Computed values

crystal; system; method; remark; electronic energy of reaction [eV]; free energy change of the reaction at 200 °C, 1 bar of each gas [eV]; free energy change of the reaction at 300 °C, 1 bar of each gas [eV]; free energy change of the reaction at 400 °C, 1 bar of each gas [eV]
reaction Ir(acac)3(g) + 3/2 Si2H6(g) → Ir(s) + 3 SiH3OC(CH3)(CHC(CH3)(O))(g); acac: acetylacetonate; RPBE//rev-vdW-DF2; this method missed its lab check, putting depositions too far uphill; -1.78; -2.36; -2.48; -2.61
the reaction MoOCl4(g) + 5 SiH3Cl(g) → MoSi2(s) + 2 SiCl2(g) + SiO(g) + 5 H2(g) + 5 HCl(g); -; r2SCAN+rVV10//rev-vdW-DF2; this method missed its lab check, putting depositions too far uphill; 4.72; 0.27; -0.58; -1.44
reaction Pt(MeCp)(CH3)3(g) + SiH3N(CH3)2(g) → PtSi(s) + cyclo[C(CH2)CHCHCHCH](g) + CH3NCH2(g) + 3/2 C2H4(g) + 4 H2(g); -; RPBE//rev-vdW-DF2; this method missed its lab check, putting depositions too far uphill; 1.23; -2.77; -3.45; -4.14
gas-to-solid reaction forming one NbSi2(s) from NbCl5(g) and 9/2 SiH3CH3(g), with 5/2 SiCl2(g), 27/4 H2(g) and 9/2 CH3(g) as by-products; -; RPBE//rev-vdW-DF2; this method missed its lab check, putting depositions too far uphill; 10.71; 4.77; 3.70; 2.63